triclinic SnFeF<sub>6</sub> [P-1] by r2SCAN+U → m<sub>e</sub>* 0.62 m0
trigonal Sn<sub>2</sub>NbTi<sub>3</sub> [P-3m1] by r²SCAN → per-atom electron population of the occupied Sn(5p) states 3.1, DOS-weighted average of E − E<sub>F</sub> over occupied Sn 5p states -3.37 eV
C16H23NO8 [P1] by r2SCAN+rVV10 → K/μ 2.42, compressional wave velocity 3.57 km s⁻¹, transverse elastic wave velocity v<sub>t</sub> 1.85 km s⁻¹, average speed of sound 2.07 km s⁻¹, Debye temp. 302 K, minimum lattice thermal conductivity 0.98 W/m·K
rhombohedral BaTl<sub>2</sub>O<sub>2</sub> [R-3m] by HSE → calculated smallest valence-to-conduction band separation at the same k-point 2.58 eV, calculated E<sub>g</sub> (with SOC) 2.27 eV, calculated lowest direct bandgap including spin-orbit interaction 2.49 eV
orthorhombic Ga<sub>3</sub>Cu [Immm] by r²SCAN → reflectivity at 450 nm 82 %, reflectivity at 550 nm 79 %, reflectivity at 633 nm 73 %, reflectivity at 650 nm 72 %
tetragonal AgPdLaSi<sub>2</sub> [I-4m2] by r²SCAN → ε′(633 nm) 0.06, imaginary relative permittivity (2nk) at 633 nm 13
HfZrRhIr [F-43m] by r²SCAN → atomic volume 17.5 Å^3/atom
Ba2PtBi3 [Fmmm] by r2SCAN+rVV10 → ω<sub>p</sub> 2.96 eV, Fermi-surface rms average of v<sub>F</sub> 4.80 ×10⁵ m/s, bulk resistivity × electron mean free path 29.7 ×10⁻¹⁶ Ω m², ħω_p,min 1.42 eV, highest plasma frequency ω<sub>p</sub> in any direction 4.18 eV, resistivity–mean free path product along the best axis 16.3 ×10⁻¹⁶ Ω m²
Sr2NiRh4As3 [P-4m2] by r²SCAN → V<sub>zz</sub>(Sr) -0.70 ×10²¹ V/m², (V<sub>xx</sub> − V<sub>yy</sub>)/V<sub>zz</sub> at the Sr site 0.86, magnitude of the Sr quadrupole coupling constant 5.18 MHz, highest zero-field quadrupole resonance frequency of the Sr nuclei 0.809 MHz, V<sub>zz</sub>(Ni) 2.51 ×10²¹ V/m², (V<sub>xx</sub> − V<sub>yy</sub>)/V<sub>zz</sub> at the Ni site 0.00
monoclinic C<sub>12</sub>H<sub>10</sub>Cl<sub>2</sub>HgN<sub>4</sub>O<sub>2</sub> [P2/c] by r2SCAN+rVV10 → average Hg Bader charge 0.89 e, average C Bader charge 0.43 e, average O Bader charge -1.25 e, average N Bader charge -1.11 e, average H Bader charge 0.20 e, average Cl Bader charge -0.53 e
orthorhombic ZrSr<sub>2</sub>BaO<sub>5</sub> [Immm] by r²SCAN → shortest Zr–O distance 2.04 Å, shortest Sr–O distance 2.45 Å, shortest Ba–O distance 3.02 Å
triclinic C<sub>6</sub>H<sub>8</sub>O<sub>4</sub>Zn [P-1] by r²SCAN → r2SCAN E<sub>g</sub> w/o SOC 5.62 eV